Simulation summary

formula & space group & method & remark & net magnetization [Bohr magnetons per atom] \\
\hline
Cs2AgAuI4 & Cm & r2SCAN+rVV10 & - & 0.00 \\
Ba1 Hf2 O5 & Cmmm & r2SCAN & - & 0.00 \\
Bi2 Cs1 Pb1 Pt3 & R-3m & r2SCAN & the magnetic order is undecided & 0.09 \\
MgPd3In & I4mm & PBEsol & - & 0.00 \\
As1 Ca2 Ga2 & R-3m & r2SCAN & - & 0.00 \\
Pr4Sc3Rh5O18 & P21/c & r2SCAN & 4f moments left out & 0.00 \\
Hf1 N1 Zn1 Zr1 & Cmcm & r2SCAN & - & 0.00 \\
Cd2 In1 Lu1 S4 & P-3m1 & HSE06 & - & 0.00 \\
KLi2As & Pmmn & r2SCAN & - & 0.00 \\
B2 CaTl & - & r2SCAN+rVV10 & - & 0.00 \\
O6 Pb1 Sr1 Ti2 & Imm2 & r2SCAN & - & 0.00 \\
NiGeSe & F-43m & PBEsol & - & 0.00 \\